First-principles data

[r2SCAN+rVV10] AgTlLiCl5 in C2/c, No. 15: nearest neighbours (Li–Cl) = 2.36 Å, nearest neighbours (Ag–Cl) = 2.55 Å, nearest neighbours (Tl–Cl) = 2.57 Å
[DFT (r2SCAN)] TaScP in Pnma, No. 62: mean interband ε2 from 800 to 2500 nm = 26
[r2SCAN+rVV10] PtY4AsTe2 in P2/m, No. 10: mean Bader charge (Y) = 1.76 e, mean Bader charge (Pt) = -2.30 e, mean Bader charge (As) = -1.93 e, mean Bader charge (Te) = -1.40 e
[DFT (r2SCAN)] PdScP in Pnma, No. 62: elastic constant (C44) = 78.2 GPa, elastic constant (C55) = 75.7 GPa, elastic constant (C66) = 88.1 GPa
[DFT (r2SCAN)] VUSe3 in Pnma, No. 62: band centre from the valence band top (filled shells, Se 4p) = -3.30 eV
[DFT (r2SCAN)] CrMgO4 in Cmcm, No. 63: quadrupole coupling size (Cr) = 4.61 MHz, highest NQR line (Cr) = 2.66 MHz
[DFT (r2SCAN)] AlPt4Sc2Si in Amm2, No. 38: electrons per atom (filled shells, Sc 3d) = 1.8, band centre from the Fermi level (filled shells, Sc 3d) = -2.49 eV, electrons per atom (filled shells, Pt 5d) = 9.0, band centre from the Fermi level (filled shells, Pt 5d) = -3.76 eV, electrons per atom (filled shells, Al 3p) = 2.3, band centre from the Fermi level (filled shells, Al 3p) = -3.91 eV
[DFT (r2SCAN)] RhNi9Fe2 in P4/mmm, No. 123: net moment = 1.18 μB per atom
[DFT (r2SCAN)] Ti2N in P-3m1, No. 164: resistivity times mean free path along worst axis = 11.9 ×10⁻¹⁶ Ω m², spin polarisation of current = -1 %
[DFT (r2SCAN)] SnP4O12 in C2/c, No. 15: hole mass (along b) = 7.0 m_e, hole mass (at 14° from [101]) = 18 m_e
[DFT (r2SCAN)] La2Pd6Sb3 in P-62m: nearest neighbours (Pd–Sb) = 2.61 Å, nearest neighbours (La–Pd) = 3.23 Å
[DFT (r2SCAN)] MnHfSb in Pnma, No. 62: mean spins with what they induce (Mn) = 3.01 μB